DFT results

r2SCAN run on non-crystalline InGaZnO₄ formed by cooling at 270 kelvin per picosecond, O atom (bonded to 1 In, 1 Ga and 1 Zn; 3.31 Å from the defect) at an O vacancy holding one H (charge -1; as H on metal; the missing O was bonded to 2 In, 1 Ga and 1 Zn; nearest metals Zn at 1.8 Å, In at 1.8 Å, Ga at 1.9 Å, In at 2.7 Å and Ga at 3.3 Å) (remark: not checked against measurements; a learned potential made the glass; it may ionize in a larger cell; metals trap two of the electrons, and in HSE06 such forms are almost never as stable as charge +1; includes a lasting rearrangement of the glass; without the cell's charged background, about 0.2 eV higher per unit of positive charge; with the core hole its sign may differ) finished: initial-state ΔBE(O 1s) vs. the O mean in the defect-free film = -0.25 eV, initial-state chemical shift of the O 1s XPS binding energy from the same atom's defect-free value = -0.26 eV